Calculated properties

Task: estimate the DFT-HSE06 result for Be on Si's site next to Cl on C's site in 4H-SiC [P63mc] (4H polytype, charge 0, spin 1/2, on the hexagonal site of C and the quasi-cubic site of Si, about C1 symmetry, nucleus: Si with 3 C at 1.83 Å, 1 Cl at 2.50 Å and 3 Si at 2.63 to 2.65 Å, with the most spin) (remark: the isotropic part lacks core polarization).
Answer: ²⁹Si principal hyperfine coupling constant (smallest in magnitude) -59.5 MHz, median-magnitude eigenvalue of A(²⁹Si) -59.6 MHz and silicon-29 hyperfine interaction along the principal axis of strongest coupling -197 MHz

Task: estimate the DFT-HSE06 result for Al_{Si} in ZrSiO4 [No. 141] (charge 0, spin 1/2, about Cs symmetry, nucleus: Si with 4 O at 1.62 to 1.64 Å, 3.98 Å from the atom with the most spin) (remark: a lower, rearranged state exists; the isotropic part lacks core polarization).
Answer: ²⁹Si principal hyperfine coupling constant (smallest in magnitude) 0.73 MHz, median-magnitude eigenvalue of A(²⁹Si) 1.32 MHz and silicon-29 hyperfine interaction along the principal axis of strongest coupling 1.38 MHz

Task: estimate the DFT-HSE06 result for the Mg_{Si}-S_{O} complex in α-quartz SiO2 (charge +1, spin 1/2, about C1 symmetry, nucleus: Si with 3 O at 1.59 to 1.61 Å and 1 S at 2.32 Å, 2.32 Å from the atom with the most spin) (remark: this charge is never the stable one; the isotropic part lacks core polarization).
Answer: ²⁹Si principal hyperfine coupling constant (smallest in magnitude) 14.0 MHz, median-magnitude eigenvalue of A(²⁹Si) 15.8 MHz and silicon-29 hyperfine interaction along the principal axis of strongest coupling 17.5 MHz

Q: What does DFT-HSE06 give for the Pt_{Si}-Li_{i} complex in Si (charge -1, spin 1, about Cs symmetry, nucleus: Si with 1 Pt at 2.35 Å, 3 Si at 2.35 to 2.40 Å and 1 Li at 2.69 Å, 2.35 Å from the atom with the most spin, mean of 2 alike) (remark: the ground state is unsure; sensitive to the k-mesh; rough, as it's sensitive to the k-mesh; the isotropic part lacks core polarization)?
A: The ²⁹Si principal hyperfine coupling constant (smallest in magnitude) is -71.3 MHz, the median-magnitude eigenvalue of A(²⁹Si) is -71.5 MHz and the silicon-29 hyperfine interaction along the principal axis of strongest coupling is -101 MHz.